{"compound": "Hf3S2SeTe3", "space_group": "R3", "method": "BEEF-vdW", "atomic volume [Å³/atom]": 29}
{"compound": "PdAu2AgIn2", "space_group": "R3m", "method": "DFT-PBEsol", "atomic volume [Å³/atom]": 21}
{"compound": "CuAuAl2Se4", "space_group": "I-4", "system": "at 1 GPa", "method": "DFT-PBEsol", "atomic volume [Å³/atom]": 22}
{"compound": "Hf6SnBi2", "space_group": "P-62m", "system": "-1.5% uniaxial deformation along [0001]", "method": "DFT-PBEsol", "atomic volume [Å³/atom]": 22}